1. SiCN2 (Pmn21), +3% biaxial strain in the (001) plane: HSE06 calculated band gap 2.91 eV
2. Ga2Al2N3P (P3m1, no. 156), (0001) in-plane biaxial strain of +1.6%: PET-OMat-S (machine-learned potential) strain-induced change in total energy 5.339 meV per atom, mean in-plane stress (negative in compression) 4.022 GPa
3. MgMoSe4 (C2/c, no. 15), (010) in-plane biaxial strain of +3%: HSE06 calculated direct band gap 0.759 eV
4. B2 NiAl (Pm-3m), +3% shear strain between [110] and [001]: PBEsol+DMFT largest local d moment surviving at long times in the paramagnet 0.037 μB, maximum equal-time d-shell moment 0.930 μB, effective mass enhancement 1.158
5. In3Se2S2 (C2/m, no. 12), -4.5% equibiaxial strain in (001), other strain components zero: r²SCAN average nearest-neighbor distance 2.648 angstrom, shortest In–X distance (X in the first shell) 2.639 angstrom, longest In–X distance (X = first-shell neighbor) 2.788 angstrom
6. lanthanum yttrium oxide (LaYO3) (R-3, no. 148): HSE06 calculated band gap 5.43 eV
7. K2GaH5 (P4/mmm): PET-MAD-S 1.6+D3(BJ) (machine-learned potential) VRH shear modulus G 13.35 GPa, E_VRH 32.46 GPa, elastic stiffness coefficient c11 37.56 GPa, elastic stiffness coefficient c12 -2.37 GPa, elastic stiffness coefficient c13 13.62 GPa, elastic stiffness coefficient c33 62.57 GPa
8. Sn2Si7C (R3m), +0.75% biaxial strain in the (0001) plane: PBEsol density of states N(E) averaged over approximately EF ± 0.2 eV 0.118 states/eV per atom, strain-induced change in total energy 1.254 meV per atom, mean in-plane stress (negative in compression) 1.266 GPa